DFT results

According to MACE-MPA-0 (machine-learned potential), Zr3Ru2Pt (P4/mmm) has a lowest optical-branch frequency at the BZ center (negative for an imaginary mode) of 52.98 1/cm.
At the TM level, Al (R-3m) (at 5 GPa) shows a mean density of states in a window of roughly ±0.2 eV centred on EF of 0.388 states/eV per atom, an avg. Fermi velocity vF of 12.69 10⁵ m/s and an enthalpy relative to the bcc phase of -91.71 meV per atom.
At the PET-MAD-S 1.6 (machine-learned potential) level, AgAuGa2Se4 (Ama2, No. 40) shows an atomic volume of 25.0 Å^3/atom.
According to r²SCAN, Ag2CuIn4 (C2/m, No. 12) (at 1 GPa) has a longest Cu–X distance (X = first-shell neighbor) of 2.704 Å and a ΔV/V of -1.413 %.
According to PET-OMat-S+D3(BJ) (machine-learned potential), Ag2SiSe3 (Cc) has a ΔHf of -0.23 eV/atom.
At the r2SCAN+SOC level, Be2Zn3S3Te2 (R3m, No. 160) (+3.6% shear strain between [0001] and [1-100]) shows a harmonic average of the effective mass of holes over crystal directions of 0.289 m₀.
At the SevenNet-0 (machine-learned potential) level, Na2AlH5 (P4/mmm) (+2.4% biaxial strain in the (110) plane) shows an atomic volume of 12.2 Å^3/atom.
According to HSE06, fluorite-type SiO2 has a calculated energy band gap of 3.62 eV. When SiO2 (phase not stated) is measured, the band gap is 9.0 eV (300 K).
At the PBEsol+DMFT level, LaCoGaSi (Cmcm, No. 63) (on the lattice of LaPtGaSi) shows a maximum long-time d-shell magnetic moment in the paramagnetic phase of 0.233 Bohr magnetons, a maximum instantaneous local moment of a d shell of 1.422 Bohr magnetons and a quasi-particle mass in units of the bare band mass of 1.247.
According to PET-OMat-S (machine-learned potential), ScIrCoGe (F-43m, No. 216) (on the lattice of ScIrCoSn) has a polycrystalline longitudinal elastic wave velocity vl of 4.103 km/s, an isotropic aggregate VS of 1.755 km/s and a Debye characteristic temperature from elastic data of 233.3 K.
According to HISS, Sb2CrO2S3 (I4/mmm, No. 139) (spins alternating (110) planes) has a calculated energy band gap of 0.00 eV.
According to PBEsol, MnCo2B4 (Immm, No. 71) (spins up-down-up-down) has a maximum spin magnetic moment on a single atom of 1.388 Bohr magnetons, an energy relative to the ferromagnetically initialized state of 17.01 meV per Mn atom and a mean density of states in a window of roughly ±0.4 eV centred on EF of 0.462 states/eV per atom.
At the PBEsol level, Cr3Mo5 (Im-3m, No. 229) (remark: without LO-TO splitting) shows a highest-frequency Γ mode without LO–TO splitting of 309 1/cm.
At the r²SCAN level, In6PN2Sb3 (Cm, No. 8) shows a ΔHf of 0.11 eV/atom.
At the PBEsol level, Tl2FeFCl3 (Immm, No. 71) (remark: not the ground state) shows an atomic volume of 23.1 Å^3/atom.
At the r²SCAN level, Ag2GeS2Te (Imm2, No. 44) (+1.5% shear strain between [001] and [100]) shows a ΔE vs. the undeformed cell of 0.294 meV per atom and a shear component of the stress tensor of 0.252 GPa.